fluorinated m-HfO₂(1̄11) (18.3 F nm⁻²) after 4.6 nm⁻² O → 2 F exchanges, one impact of a neutral 50 eV Ar atom, along the normal, aimed 0.1 Å from the highest Hf atom, closest distance of the line 1.35 Å to F 1.2 Å above the top and 1.67 Å to F 1.0 Å above the top, with the slab at 0 K, when the force on the projectile is greatest / r2SCAN molecular dynamics (remark: one trajectory, not a mean) / force acting on the projectile: 115.8 eV/Å / distance r from the incident particle to the nearest Hf atom: 1.44 angstrom / vertical distance of the projectile below the host's top atom (negative above it): -1.37 angstrom / E_kin,proj: 1.83 eV